Calculated properties

According to PBEsol+DMFT, W3Co in Pm-3n has a largest long-lived d-shell local moment in the paramagnetic state of 0.468 Bohr magnetons, a largest equal-time local magnetic moment of any d shell of 1.551 Bohr magnetons and a mass enhancement m*/m of 1.318.
At the r2SCAN meta-GGA level, Ba1 Cd1 Pd1 Sc1 in R3m (remark: without LO-TO splitting) shows a top zone-centre optical mode of 214 cm-1.
At the DFT (PBEsol) level, Co1 Mo1 Ru4 in R3 ((0001) in-plane biaxial strain of +1.6%, no out-of-plane cell relaxation) (remark: without LO-TO splitting) shows a top zone-centre optical mode of 239 cm-1.
At the vdW-DF2 level, N4 Nb1 Ti1 Zr2 in Pmm2 shows a density of states within about 0.2 eV of the Fermi energy of 0.387 states/eV per atom.